Relaxed structures from a DFT study of interstitial Cu at the P core of the 90° Shockley partial in InP (F-43m)

They can include metastable forms and reference structures, such as a clean host or a free molecule. Learned potentials proposed many of the starting structures, and made any amorphous part.

The defect in the dipole's cell (CuIn288P288, charge -3), relaxed in r2SCAN:
577
Lattice="20.4103 -20.5032 0.021 22.9027 20.5032 -0.0398 0 0 16.707" pbc="T T T"
P 11.416 -10.693 0.013
In 21.096 -9.824 0.004
P 21.125 -7.267 0.006
P 28.268 -7.301 0
In 30.672 -6.49 0.009
In 8.953 -6.382 0.013
In 23.535 -6.407 0.005
P 30.697 -3.975 0.002
P 23.647 -3.852 0.005
P 37.679 -3.87 -0.005
P 8.854 -3.824 0.016
In 3.977 -2.987 0.003
In 18.915 -2.987 0.005
In 26.066 -3.014 0.015
P 19.332 -0.452 0.001
In 1.147 0.426 -0.003
In 8.196 0.403 0.035
In 21.738 0.446 0.003
P 29.351 2.945 0.017
P 22.066 2.992 0.003
In 17.377 3.911 0.002
In 24.495 3.854 0.021
P 31.898 6.249 0.01
P 24.604 6.416 0.001
P 17.443 6.452 0.001
In 34.302 7.212 -0.016
In 19.834 7.296 -0.005
In 27.031 7.254 0.004
P 12.65 9.803 -0.015
P 19.842 9.846 -0.01
P 27.058 9.82 -0.01
In 15.048 10.638 0.004
In 22.239 10.701 -0.016
In 29.486 10.655 -0.003
P 15.01 13.175 0.028
P 29.447 13.225 -0.021
P 22.187 13.257 -0.028
In 17.375 14.083 -0.017
In 24.592 14.104 -0.029
In 33.087 -3.121 0.083
P 3.569 -0.446 0.066
In 31.936 3.608 0.064
P 33.036 -0.615 0.154
In 14.524 0.602 0.203
In 28.578 0.502 0.312
In 12.045 0.6 1.474
P 12.745 -3.729 1.931
In 12.668 -6.309 2.029
P 30.126 -0.544 2.004
P 36.278 -0.439 2.046
In 40.91 0.455 2.032
P 11.427 3.045 2.021
In 6.767 3.902 2.033
In 9.078 7.298 2.032
P 20.85 16.652 2.041
In 23.236 17.511 2.042
P 22.901 20.061 2.041
P 17.643 -17.499 2.091
In 20.047 -16.649 2.097
P 19.929 -14.092 2.094
P 27.097 -14.055 2.068
In 15.076 -13.23 2.097
In 22.331 -13.241 2.094
P 15.057 -10.657 2.091
P 22.289 -10.687 2.092
P 29.459 -10.668 2.077
In 31.867 -9.857 2.09
In 10.218 -9.787 2.108
In 17.48 -9.809 2.096
In 24.688 -9.823 2.093
P 24.705 -7.276 2.092
P 31.847 -7.329 2.1
P 10.231 -7.194 2.098
P 17.517 -7.247 2.102
In 34.232 -6.474 2.14
In 19.943 -6.4 2.099
In 27.11 -6.433 2.092
P 27.183 -3.894 2.098
P 5.233 -3.828 2.103
P 20.078 -3.843 2.109
In 22.507 -2.975 2.108
In 29.568 -3.009 2.075
In 36.504 -2.985 2.093
In 7.652 -2.922 2.141
In 15.267 -2.934 2.062
P 15.883 -0.446 2.116
P 22.844 -0.427 2.119
In 4.806 0.43 2.134
In 18.25 0.429 2.112
P 33.267 2.851 2.14
P 4.407 2.977 2.073
P 18.504 2.984 2.087
P 25.708 2.988 2.097
In 28.184 3.842 2.129
In 35.652 3.812 2.072
In 13.789 3.949 2.05
In 20.899 3.859 2.097
P 21.007 6.417 2.083
P 28.249 6.408 2.093
P 35.57 6.389 2.065
P 13.846 6.481 2.08
In 30.715 7.176 2.104
In 16.249 7.279 2.089
In 23.412 7.281 2.087
P 16.247 9.821 2.095
P 23.44 9.842 2.075
P 30.719 9.777 2.078
In 18.635 10.684 2.077
In 25.854 10.693 2.076
P 18.586 13.233 2.066
P 25.817 13.256 2.064
In 20.971 14.1 2.061
In 28.236 14.112 2.069
P 34.183 -3.952 2.204
In 25.269 0.442 2.158
P 7.258 -0.38 2.255
In 33.807 0.287 2.361
P 12.312 -0.426 3.856
In 11.639 -2.892 4.09
P 39.823 -0.422 4.146
In 37.414 0.458 4.099
P 14.924 2.972 4.121
P 7.884 3.107 4.145
In 10.272 3.95 4.119
P 10.267 6.49 4.122
P 22.179 13.239 4.149
P 29.516 13.29 4.148
P 24.451 16.647 4.137
In 19.664 17.526 4.137
P 21.247 -17.516 4.186
In 23.643 -16.657 4.186
P 16.313 -14.078 4.184
P 23.526 -14.101 4.182
In 18.724 -13.232 4.184
In 25.919 -13.237 4.174
P 11.425 -10.692 4.191
P 18.691 -10.673 4.18
P 25.872 -10.687 4.177
In 13.833 -9.776 4.173
In 21.103 -9.821 4.181
In 28.27 -9.837 4.17
P 21.142 -7.265 4.181
P 28.266 -7.303 4.18
P 13.855 -7.19 4.152
In 30.663 -6.462 4.179
In 16.302 -6.37 4.187
In 23.551 -6.393 4.182
In 9.032 -6.253 4.189
P 30.657 -3.954 4.173
P 37.72 -3.877 4.158
P 16.41 -3.806 4.196
P 23.685 -3.841 4.185
P 9.068 -3.644 4.198
In 3.95 -2.996 4.181
In 18.875 -2.97 4.189
In 26.101 -2.961 4.195
In 32.992 -2.964 4.249
P 3.569 -0.45 4.177
P 26.531 -0.433 4.171
In 1.165 0.435 4.159
In 14.706 0.399 4.196
In 21.705 0.445 4.222
In 29.061 0.356 4.187
P 29.42 2.929 4.179
P 22.079 2.992 4.18
P 36.926 2.994 4.163
In 31.96 3.61 4.229
In 17.313 3.834 4.167
In 24.511 3.86 4.181
In 39.329 3.864 4.15
P 31.919 6.252 4.19
P 17.413 6.393 4.171
P 24.618 6.425 4.17
In 34.315 7.215 4.158
In 12.663 7.307 4.166
In 19.808 7.26 4.17
In 27.044 7.28 4.175
P 12.651 9.841 4.167
P 19.83 9.815 4.16
P 27.084 9.851 4.161
In 15.051 10.661 4.182
In 22.227 10.682 4.162
In 29.517 10.701 4.156
P 15.021 13.196 4.199
In 17.393 14.083 4.156
In 24.581 14.092 4.15
P 19.291 -0.434 4.254
P 32.578 -0.49 4.396
In 8.374 0.59 4.383
In 10.853 0.592 5.658
In 36.523 -3.01 6.231
In 29.605 -2.922 6.249
P 36.297 -0.466 6.157
In 25.332 0.438 6.233
In 40.949 0.451 6.239
P 11.439 3.041 6.179
In 28.181 3.817 6.247
In 13.828 3.865 6.223
P 13.843 6.419 6.233
P 35.564 6.379 6.248
In 30.696 7.2 6.246
In 9.08 7.296 6.222
P 23.437 9.828 6.249
P 30.712 9.794 6.245
In 18.638 10.667 6.248
In 25.851 10.679 6.248
P 18.597 13.214 6.235
P 25.809 13.239 6.236
In 20.979 14.095 6.24
In 28.226 14.089 6.23
P 20.864 16.649 6.228
In 23.248 17.518 6.234
P 22.956 20.074 6.24
P 17.645 -17.505 6.285
In 20.05 -16.65 6.28
P 19.929 -14.092 6.276
P 27.098 -14.059 6.277
In 15.069 -13.236 6.267
In 22.333 -13.239 6.272
P 15.054 -10.663 6.256
P 22.294 -10.682 6.271
P 29.463 -10.664 6.26
In 10.217 -9.787 6.273
In 17.477 -9.819 6.265
In 24.693 -9.81 6.261
In 31.863 -9.833 6.272
P 17.522 -7.259 6.259
P 24.719 -7.261 6.271
P 31.849 -7.302 6.27
P 10.229 -7.195 6.275
In 19.946 -6.406 6.266
In 27.124 -6.402 6.267
In 34.232 -6.447 6.297
In 12.665 -6.311 6.264
P 5.214 -3.858 6.258
P 20.082 -3.852 6.263
P 27.224 -3.863 6.283
P 34.178 -3.914 6.315
P 12.732 -3.726 6.272
In 22.508 -2.977 6.265
In 7.62 -2.93 6.263
In 15.233 -2.918 6.308
P 30.195 -0.481 6.289
P 7.011 -0.44 6.313
P 22.907 -0.439 6.265
In 4.648 0.425 6.299
In 18.084 0.436 6.332
P 4.398 2.983 6.262
P 18.48 2.978 6.261
P 25.708 2.99 6.258
In 20.89 3.845 6.262
In 35.644 3.8 6.265
In 6.768 3.895 6.26
P 21.001 6.407 6.258
P 28.246 6.393 6.252
In 16.236 7.261 6.255
In 23.41 7.266 6.257
P 16.247 9.807 6.26
P 15.628 -0.379 6.426
In 33.842 0.301 6.433
P 33.244 2.858 6.366
P 10.581 -0.441 8.028
In 28.831 0.37 8.192
In 37.387 0.396 8.234
In 25.911 -13.19 8.349
In 13.835 -9.816 8.35
In 28.288 -9.799 8.345
P 13.887 -7.242 8.328
P 30.767 -3.861 8.338
P 37.709 -3.921 8.311
In 26.065 -2.969 8.347
In 11.266 -2.912 8.262
P 39.795 -0.446 8.322
In 21.758 0.44 8.347
P 29.337 2.93 8.348
P 36.904 2.937 8.347
P 7.944 2.98 8.324
P 15.004 3.107 8.336
In 24.509 3.845 8.344
In 10.3 3.901 8.277
In 17.378 3.91 8.35
In 39.305 3.851 8.333
P 31.881 6.305 8.349
P 10.264 6.447 8.301
P 24.608 6.409 8.346
P 17.445 6.451 8.345
In 27.038 7.244 8.344
In 34.297 7.216 8.329
In 12.664 7.262 8.317
In 19.836 7.293 8.346
P 12.653 9.799 8.319
P 19.845 9.842 8.341
P 27.059 9.813 8.338
In 15.047 10.645 8.344
In 22.243 10.694 8.338
In 29.484 10.654 8.334
P 22.194 13.249 8.33
P 29.446 13.224 8.326
In 17.394 14.042 8.321
In 24.598 14.098 8.329
P 24.48 16.653 8.32
In 19.651 17.5 8.314
P 21.25 -17.518 8.37
In 23.639 -16.651 8.369
P 16.291 -14.09 8.362
P 23.531 -14.092 8.362
In 18.707 -13.239 8.362
P 11.414 -10.691 8.367
P 18.678 -10.678 8.359
P 25.884 -10.644 8.352
In 21.092 -9.824 8.357
P 21.127 -7.267 8.361
P 28.307 -7.254 8.353
In 8.951 -6.38 8.364
In 16.326 -6.403 8.353
In 23.537 -6.4 8.357
In 30.709 -6.404 8.355
P 8.852 -3.823 8.367
P 16.47 -3.848 8.35
P 23.654 -3.847 8.363
In 3.986 -2.991 8.362
In 18.915 -2.987 8.359
P 19.345 -0.453 8.353
P 3.597 -0.447 8.436
P 26.386 -0.431 8.364
In 1.188 0.433 8.39
In 8.196 0.403 8.387
P 22.075 2.99 8.351
In 31.838 3.696 8.373
P 15.009 13.185 8.358
In 33.175 -3.075 8.499
In 14.524 0.6 8.553
P 33.924 -0.611 9.034
In 12.044 0.599 9.823
P 35.938 -0.628 10.082
P 12.744 -3.728 10.283
P 29.888 -0.461 10.348
P 17.652 -17.507 10.446
P 19.927 -14.091 10.448
P 27.095 -14.058 10.422
In 15.023 -13.283 10.447
In 22.331 -13.236 10.447
P 15.034 -10.697 10.444
P 22.293 -10.68 10.443
P 29.453 -10.676 10.429
In 31.866 -9.897 10.426
In 17.459 -9.833 10.449
In 24.693 -9.811 10.443
P 31.846 -7.371 10.42
P 24.721 -7.26 10.442
In 27.126 -6.402 10.437
In 12.666 -6.308 10.382
P 27.214 -3.852 10.434
In 36.511 -3.126 10.402
In 29.623 -3.011 10.42
In 15.265 -2.933 10.414
In 40.907 0.447 10.411
P 4.413 2.974 10.43
P 11.427 3.043 10.371
P 18.506 2.985 10.436
P 25.69 2.998 10.449
In 35.523 3.689 10.402
In 28.163 3.815 10.441
In 6.771 3.9 10.388
In 13.79 3.945 10.4
In 20.903 3.859 10.441
P 35.505 6.3 10.41
P 21.008 6.418 10.437
P 28.24 6.39 10.441
P 13.847 6.477 10.426
In 30.684 7.209 10.441
In 9.076 7.29 10.383
In 16.251 7.271 10.433
In 23.416 7.276 10.433
P 16.249 9.812 10.432
P 23.442 9.837 10.429
P 30.71 9.8 10.428
In 18.638 10.673 10.432
In 25.858 10.684 10.428
P 18.589 13.222 10.423
P 25.821 13.248 10.421
In 20.975 14.088 10.418
In 28.239 14.105 10.423
P 20.855 16.641 10.403
In 23.24 17.506 10.403
P 22.897 20.056 10.41
In 20.054 -16.645 10.454
In 10.215 -9.782 10.457
P 17.508 -7.264 10.456
P 10.229 -7.191 10.451
In 34.235 -6.562 10.502
In 19.934 -6.408 10.451
P 5.239 -3.834 10.462
P 20.073 -3.849 10.463
In 22.501 -2.97 10.452
In 7.655 -2.925 10.496
P 15.883 -0.446 10.467
P 22.857 -0.425 10.473
In 4.824 0.43 10.501
In 18.252 0.429 10.457
In 25.289 0.455 10.459
P 33.013 2.85 10.513
P 34.182 -4.042 10.599
P 7.27 -0.383 10.613
In 32.274 0.358 10.72
P 12.312 -0.425 12.208
In 37.126 0.413 12.325
In 11.64 -2.891 12.443
P 39.618 -0.434 12.409
P 21.253 -17.52 12.537
In 23.647 -16.659 12.54
P 16.282 -14.109 12.53
P 23.521 -14.105 12.534
In 18.7 -13.251 12.533
In 25.913 -13.246 12.527
P 11.42 -10.691 12.539
P 18.68 -10.689 12.531
P 25.859 -10.697 12.529
In 28.255 -9.862 12.523
In 13.83 -9.78 12.522
In 21.093 -9.83 12.531
P 21.137 -7.272 12.532
P 28.242 -7.326 12.528
P 13.852 -7.193 12.504
In 30.663 -6.596 12.516
In 16.3 -6.373 12.538
In 23.546 -6.398 12.529
In 9.032 -6.254 12.544
P 30.635 -4.088 12.477
P 37.698 -3.887 12.519
P 16.406 -3.809 12.548
P 23.679 -3.843 12.532
In 3.952 -3.001 12.538
In 18.87 -2.97 12.54
In 26.093 -2.976 12.53
P 3.568 -0.455 12.534
In 1.165 0.43 12.52
In 14.706 0.401 12.546
In 28.881 0.411 12.503
P 14.924 2.974 12.474
P 22.072 2.994 12.534
P 36.86 2.962 12.469
P 7.886 3.101 12.499
In 17.315 3.835 12.516
In 39.292 3.829 12.476
In 10.274 3.941 12.472
In 24.496 3.873 12.527
P 17.412 6.393 12.523
P 24.615 6.433 12.526
P 10.266 6.48 12.472
In 34.308 7.219 12.501
In 12.663 7.289 12.516
In 19.807 7.26 12.524
In 27.047 7.272 12.527
P 12.649 9.82 12.512
P 19.827 9.817 12.522
P 27.084 9.843 12.518
In 15.06 10.611 12.533
In 22.227 10.678 12.517
In 29.514 10.701 12.518
P 22.178 13.236 12.509
P 29.517 13.29 12.507
In 17.39 14.065 12.512
In 24.581 14.087 12.505
P 24.452 16.642 12.496
In 19.639 17.525 12.474
P 9.07 -3.646 12.554
P 19.282 -0.433 12.604
P 26.451 -0.429 12.551
In 21.693 0.448 12.558
P 29.351 2.952 12.559
In 31.855 3.75 12.604
P 31.88 6.338 12.555
P 15.034 13.139 12.554
In 32.959 -3.175 12.658
In 8.382 0.586 12.742
P 32.327 -0.701 13.104
In 10.858 0.591 14.016
P 30.396 -0.636 14.294
P 36.24 -0.48 14.502
In 40.831 0.433 14.521
P 11.441 3.04 14.535
P 17.626 -17.512 14.604
In 20.037 -16.661 14.618
P 19.919 -14.101 14.621
P 27.092 -14.069 14.629
In 15.074 -13.231 14.621
In 22.324 -13.246 14.622
P 15.054 -10.661 14.606
P 22.287 -10.687 14.621
P 29.454 -10.686 14.61
In 31.862 -9.881 14.627
In 10.218 -9.788 14.63
In 17.478 -9.819 14.618
In 24.686 -9.815 14.614
P 31.841 -7.356 14.629
P 17.521 -7.259 14.611
P 24.714 -7.262 14.62
P 10.229 -7.196 14.629
In 19.945 -6.407 14.617
In 27.122 -6.414 14.621
In 12.665 -6.311 14.617
P 5.215 -3.86 14.615
P 20.079 -3.853 14.613
P 27.215 -3.857 14.625
P 12.731 -3.726 14.625
In 29.645 -3.105 14.572
In 22.504 -2.982 14.614
In 36.491 -3.035 14.602
In 7.621 -2.932 14.618
P 22.867 -0.437 14.619
In 25.256 0.486 14.584
P 33.235 2.908 14.644
P 4.397 2.978 14.615
P 18.476 2.981 14.616
P 25.676 3.014 14.626
In 20.885 3.848 14.617
In 28.142 3.83 14.637
In 35.639 3.831 14.598
In 6.767 3.886 14.614
In 13.829 3.866 14.579
P 13.842 6.421 14.592
P 20.999 6.409 14.614
P 28.239 6.399 14.623
P 35.563 6.399 14.591
In 9.075 7.278 14.573
In 16.238 7.252 14.614
In 23.407 7.269 14.615
P 16.248 9.796 14.626
P 23.436 9.83 14.606
P 30.71 9.801 14.614
In 18.632 10.677 14.608
In 25.851 10.677 14.603
P 18.583 13.229 14.606
P 25.809 13.237 14.592
In 20.968 14.105 14.591
In 28.226 14.087 14.588
P 20.839 16.662 14.572
In 23.228 17.523 14.577
P 22.874 20.074 14.555
In 34.238 -6.542 14.652
P 34.186 -4.021 14.689
In 15.232 -2.916 14.661
P 7.013 -0.442 14.669
In 4.649 0.421 14.652
In 18.078 0.439 14.684
In 30.687 7.213 14.651
P 15.623 -0.377 14.779
In 33.873 0.401 14.77
P 10.582 -0.442 16.386
Cu 30.879 -0.41 16.464
In 11.267 -2.912 16.617
P 39.756 -0.428 16.649
In 37.333 0.438 16.63
In 10.301 3.901 16.633
P 21.233 -17.523 16.711
In 23.626 -16.661 16.717
P 16.305 -14.08 16.71
P 23.518 -14.103 16.711
In 18.718 -13.235 16.713
In 25.899 -13.208 16.701
P 18.683 -10.673 16.711
P 25.864 -10.666 16.704
In 13.838 -9.814 16.702
In 28.268 -9.837 16.696
P 13.888 -7.24 16.68
In 16.327 -6.401 16.705
P 16.47 -3.847 16.702
P 26.294 -0.45 16.693
P 7.944 2.98 16.68
P 36.914 2.986 16.671
P 15.003 3.11 16.693
In 39.321 3.859 16.666
P 10.263 6.446 16.657
In 12.663 7.266 16.68
P 24.469 16.659 16.662
In 19.632 17.521 16.664
